Simulation summary

compound; space group; system; functional; remark; isotropic hyperfine coupling constant of ¹⁷⁷Hf [MHz]; ¹⁷⁷Hf anisotropic hyperfine parameter b (A∥ = a + 2b) [MHz]
polar orthorhombic HfO2; #29; Vac_{O}-Vac_{O} complex, charge +1, spin 1/2, on the O site with 3 Hf at a mean 2.10 Å and the O site with 4 Hf at a mean 2.18 Å, about C1 symmetry, nucleus: Hf with 6 O at 2.10 to 2.21 Å, with the most spin; PBEsol on HSE06 geometries; "hardly checked against measurements for such a metal; the electron may be partly the host's own; the orbital term is left out, and may be large; the isotropic part lacks core polarization"; 156; 11.0
ordered Hf0.5Zr0.5O2; #7; point defect Ti_{Hf}, polar orthorhombic phase, Hf and Zr in alternate (001) planes, charge +1, spin 1/2, about C1 symmetry, nucleus: Hf with 7 O at 2.02 to 2.52 Å, 4.66 Å from the atom with the most spin; PBEsol on HSE06 geometries; "hardly checked against measurements for such a metal; a lower, rearranged state exists; the isotropic part lacks core polarization"; -2.51; 0.95
hafnon (HfSiO4); -; point defect F_{O}, charge 0, spin 1/2, about Cs symmetry, nucleus: Hf with 8 O at 2.11 to 2.26 Å, 4.82 Å from the atom with the most spin; r2SCAN on HSE06 geometries; "this charge is never the stable one; the isotropic part lacks core polarization"; 18.0; 1.14